Calculated properties

| Compound | Symmetry | System | Method | Remark | Lattice thermal conductivity at 300 K (with only the defect's force-constant change, as if it had no mass) [W/(m K)] |
|---|---|---|---|---|---|
| 4H-SiC | P6₃mc | Ni interstitial, 4H structure with 1e20 cm⁻³ charge-neutral defects, mean over crystal directions | r2SCAN + T-matrix and Boltzmann transport | this method missed its lab check | 309 |